Simulation summary

NaLaZr2O6 (space group R3) by DFT-HSE06 => average electron effective mass 1.69 m₀
ZrNbMn2 (space group P4/mmm) by DFT-PBEsol => mass density 8.327 g/cm³, nearest-neighbor distance averaged over all atoms 2.647 angstrom, cell length a 3.078 angstrom, c-axis lattice parameter 6.190 angstrom, mean distance d_avg of the 8 nearest atoms from the Zr site 2.720 angstrom
tetragonal Cs3FeO4 (space group I4/mmm, #139) by PET-OMat-S (machine-learned potential) => modulus of rigidity (Hill average) 8.32 GPa, Young's modulus (Voigt–Reuss–Hill average) 22.58 GPa, elastic stiffness coefficient c11 58.39 GPa, elastic stiffness coefficient c12 30.12 GPa, elastic stiffness coefficient c13 14.73 GPa, elastic stiffness coefficient c33 27.48 GPa
KAuCdS2 (space group P2/c) by DFT-r2SCAN => bulk elastic modulus 25 GPa